DFT results

| formula | symmetry | method | remark | net spin moment [μB per atom] |
|---|---|---|---|---|
| Ga3YN4 | P6_3mc | r2SCAN | - | 0.0 |
| Fe2Zn3SiS8 | Aem2 | r2SCAN | - | 0.0 |
| BF3 | P21/c | r2SCAN | - | 0.0 |
| NbV2O6 | P-1 | r2SCAN+U | the magnetic order is undecided | 0.3 |
| CrMgAs | P4/nmm | r2SCAN+rVV10 | - | 0.0 |
| VSbP | Pmm2 | r2SCAN+rVV10 | the magnetic order is undecided | 0.0 |
| Cu3CrW2 | Pma2 | r2SCAN | - | 0.0 |
| GaTiFe2 | Fm-3m | r2SCAN+rVV10 | the magnetic order is undecided | 0.9 |
| PtGe3 | R-3m | r2SCAN | - | 0.0 |
| Fe10CoMg4O20 | I4_1/a | HSE06 | - | 0.0 |
| Fe2W3O12 | Pc | r2SCAN+U | - | 0.0 |
| SnSi6 | P6_3/mmc | r2SCAN | - | 0.0 |
| LaTe3 | Cmcm | r2SCAN+rVV10 | - | 0.0 |
| wurtzite HgSe | P63mc | r2SCAN+rVV10 | - | 0.0 |
| Ga2NiSb3 | R3m | r2SCAN+rVV10 | - | 0.0 |
| SnCrF7 | P-1 | r2SCAN+U+rVV10 | the magnetic order is undecided | 0.3 |
| Ru5Nb3B2 | P4/mbm | r2SCAN | - | 0.0 |
| La2CoBi4 | P-4m2 | r2SCAN | - | 0.0 |
| ScMn2YO6 | P31m | r2SCAN | the magnetic order is undecided | 0.3 |
| V3SrSb4 | Fmmm | PBEsol | - | 0.0 |
| Ta2PbS7 | P2_1/m | r2SCAN+rVV10 | - | 0.0 |
| SbAsS3 | P2_1/c | r2SCAN+rVV10 | - | 0.0 |
| SnAuF3 | P-1 | r2SCAN+rVV10 | - | 0.0 |
| GaTi5BaN2 | Pbcm | r2SCAN | - | 0.0 |
| BaSiBi | P6_3/mmc | r2SCAN | - | 0.0 |
| NbAl2O5 | P2_1/c | r2SCAN+rVV10 | - | 0.0 |
| VAu2Sb | P2_1/m | r2SCAN+rVV10 | - | 0.0 |
| ZrAu2OSe4 | P2_1/m | r2SCAN+rVV10 | - | 0.0 |
| NiZnCuO3 | Cmcm | r2SCAN+U | - | 0.0 |
| TaLiO3 | Pnma | r2SCAN | - | 0.0 |
| CoPdTiO6 | P312 | r2SCAN+U | - | 0.0 |
| Al5Sr3P | Cmcm | r2SCAN | - | 0.0 |